SnGeSi4 (space group P3m1, #156)
functional: DFT-PBEsol
min. optical phonon freq. at Γ (imag. as negative): 57.44 cm⁻¹
direction-averaged lattice contribution to the thermal conductivity at 300 K: 39.78 W/m-K
κ_L perpendicular to c at 300 K: 45.19 W/m-K
c-axis lattice thermal conductivity at 300 K: 28.95 W/m-K
isotropic average of the lattice thermal conductivity tensor at 300 K in the absence of isotopic disorder: 45.91 W/m-K

BaZrN2 (space group P4/nmm, #129), at 12 GPa
functional: BLYP
atomic volume: 17.3 Å³/atom